First-principles data

freestanding (101)-oriented tetragonal Hf0.5Zr0.5O2 (P42/nmc) thin film with a thickness of 6 cation layers, indexed on a 3.6 × 3.6 × 5.2 Å cell, Hf and Zr in alternate planes, bare, doped with 2 La for Hf and 1 O vacancy per 45 Å² cell, dopants in the middle layers / r2SCAN on r2SCAN+rVV10 geometries (remark: not checked against measurements; includes the doped film's leaving its phase) / solution energy (hexagonal La2O3 consumed, monoclinic HfO2 formed): -0.436 eV per La / doping-induced change in vacuum-level offset (absolute value): 0.48 eV
freestanding (101)-oriented tetragonal HfO2 (P42/nmc) thin film with a thickness of 6 cation layers, indexed on a 3.6 × 3.6 × 5.2 Å cell, bare, doped with 1 La for Hf and 1 interstitial H per 45 Å² cell, dopants in the outermost cation layer / LDA on r2SCAN+rVV10 geometries (remark: not checked against measurements; the doped film is only metastable) / E_sol vs. La2O3 (hexagonal, consumed), H2O (consumed) and HfO2 (monoclinic, released): -2.657 eV per La / change in vacuum-level offset upon doping (face nearer the dopants minus far face): -1.30 eV